[LDA (VWN)+SOC] NbSSe, free-standing 2D crystal, in-plane ε_xx = ε_yy = +1.5%: calculated band-gap energy = 0.00 eV
[DFT-LDA] cubic Cu (copper) (No. 225): mean density of states in a window of roughly ±0.2 eV centred on E_F = 0.288 states/eV per atom, average band velocity magnitude at E_F = 11.86 10⁵ m/s